First-principles data

trigonal CGeSi6 (P3m1) | DFT (PBE) | mean density of states in a window of roughly ±0.2 eV centred on EF: 0.098 states/eV per atom
orthorhombic CoH3Zr (Cmcm), (100) surface plane, thickness t = 7.1 Å | DFT (PBE) | mean density of states in a window of roughly ±0.2 eV centred on EF: 0.432 states/eV per atom | spin polarization around the Fermi energy: 26.35 % | largest local spin magnetic moment μ_spin: 0.758 Bohr magnetons
rhombohedral CSi3 (R3m) | WC | mean density of states in a window of roughly ±0.2 eV centred on EF: 0.222 states/eV per atom | avg. Fermi velocity vF: 8.084 10⁵ m/s
2H-S2Ta, two-dimensional (2D) nanosheet, N = 4 layers | PW91 | mean density of states in a window of roughly ±0.2 eV centred on EF: 0.742 states/eV per atom